Computed values

## Cu3In (I4/mmm)
HSEsol results
average volume per atom: 13.7 Å3/atom

## BiScSe (I4/mmm)
HSE12s results
average volume per atom: 24.7 Å3/atom

## Co3Fe2Ge (P-3m1), -1% [0001] uniaxial strain
PBEsol results
lowest optical phonon frequency at Γ (imaginary shown as negative): 157.5 1/cm

## Cu2MgGeSe3Te (Cm), fixed MgCu2SiSe3Te cell
HSE06 results
computed band gap: 1.21 eV